Simulation summary

| Formula | Space group | Case | Theory | Remark | Result |
|---|---|---|---|---|---|
| RuPtP | F-43m | (110) surface, 15.7 Å film | DFT-r2SCAN | - | mean NN distance 2.370 Å; film thickness measured between the outermost atomic centers 13.77 Å; separation of the closest pair of atoms 2.281 Å |
| Ti4In9Hg | Pm | dopants far apart | DFT-r2SCAN | doubtful: the average over energy may be far from the value at the Fermi level itself, and can even change the other way | DOS near EF (about ±0.4 eV) 0.674 states/eV per atom |
| silver gallium telluride (AgGaTe2) | R3m | V_Te^0 defect (next to 1 Ag and 3 Ga), supercell of 28 atoms | DFT-PBEsol | - | DOS near EF (about ±0.4 eV) 0.445 states/eV per atom |
| MnNiS4 | C2/m | - | r²SCAN+rVV10 | - | E_form -0.63 eV per atom |
| Hf2CrN3(001) | I4/mmm | t_film = 13.1 Å | HSEsol | - | magnetic moment 0.53 Bohr magnetons per atom |
| InSbSSe2 | P3m1 | 2D form, 1L nanosheet | rVV10 | - | conduction-band effective mass 0.16 m_e |
| MgRh4Ge6 | I-42m | - | DFT-HSE06 | - | DOS near EF (about ±0.4 eV) 0.156 states/eV per atom |
| Na2TeI6 | R-3 | - | HSE06+D3 | doubtful | direction-averaged hole mass mh (harmonic mean) 2.044 m_e |
| Cu3TaSSe3 | R3m | - | PET-OMat-S+D3(BJ) (machine-learned potential) | - | shear modulus (VRH average) 25.34 GPa; VRH Young's modulus 63.57 GPa; elastic stiffness coefficient c11 78.82 GPa; elastic stiffness coefficient c12 26.40 GPa; elastic stiffness coefficient c13 28.21 GPa; elastic stiffness coefficient c33 66.00 GPa |
| MnAl3 | - | (100)-oriented slab, with a thickness of about 9 Å | DFT-r2SCAN | doubtful | work function Φ 3.78 eV |
| SrNbNO2 | I4cm | - | DFT-HSE06 | - | E_form -2.42 eV per atom |
| ScBN2(11-20) | P3m1 | t_film = 6.1 Å | GW (G0W0 from r²SCAN) | - | calculated Eg 2.35 eV |